Ba2LaNbO6 (Fm-3m): calculated and measured properties

Lattice constant a
- expt.: 8.592 Å (cubic)
- calculated, DFT (PBE): 8.746 Å
- calculated, DFT (PBEsol): 8.637 Å